Simulation summary

- AlCu2Ni(11-20) in R3m, #160, d_slab = 7.9 Å: HSE06 density of electronic states g(E) within roughly 0.2 eV on either side of the Fermi level 0.307 states/eV per atom
- Mn5Ge in Cmmm, #65: optPBE-vdW (remark: doubtful) density of electronic states g(E) within roughly 0.2 eV on either side of the Fermi level 1.125 states/eV per atom, spin polarisation in the vicinity of the Fermi level 8.75 %, largest on-site spin moment 2.436 μB
- Ir2LaB2C(100) in I4/mmm, #139, d_slab = 9.6 Å: PBEsol density of electronic states g(E) within roughly 0.2 eV on either side of the Fermi level 0.426 states/eV per atom
- Pd3Ca2(110) in Cmce, #64, d_slab = 9.4 Å: MS-PBEl density of electronic states g(E) within roughly 0.2 eV on either side of the Fermi level 0.462 states/eV per atom
- PtIrTiMg in I-4m2, #119: r²SCAN density of electronic states g(E) within roughly 0.2 eV on either side of the Fermi level 0.273 states/eV per atom, mean Fermi speed 6.678 10⁵ m/s
- Ag2PdY3 in P4/mmm, #123: optB86b-vdW density of electronic states g(E) within roughly 0.2 eV on either side of the Fermi level 0.732 states/eV per atom
- Pt5Pd3 in P4/mmm, (110) surface, 7.8 Å film: r²SCAN density of electronic states g(E) within roughly 0.2 eV on either side of the Fermi level 1.649 states/eV per atom
- NiBaGe2(11-20) in R-3m, #166, d_slab = 6.1 Å: HSEsol+SOC density of electronic states g(E) within roughly 0.2 eV on either side of the Fermi level 0.472 states/eV per atom
- AlPt3Mg2(010) in Cmmm, #65, d_slab = 12.3 Å: PBEsol density of electronic states g(E) within roughly 0.2 eV on either side of the Fermi level 0.367 states/eV per atom
- NiCo2W, slab model of the (100) surface, ~9 Å thick ({110} of the parent tetragonal lattice), outermost Co replaced by Ir: r²SCAN density of electronic states g(E) within roughly 0.2 eV on either side of the Fermi level 0.884 states/eV per atom
- Pd3Hf5(110) in P4/mmm, #123, d_slab = 11.4 Å: rev-vdW-DF2 density of electronic states g(E) within roughly 0.2 eV on either side of the Fermi level 0.944 states/eV per atom
- NiSi(101) in P4/mmm, #123, d_slab = 10.1 Å: PBEsol density of electronic states g(E) within roughly 0.2 eV on either side of the Fermi level 0.402 states/eV per atom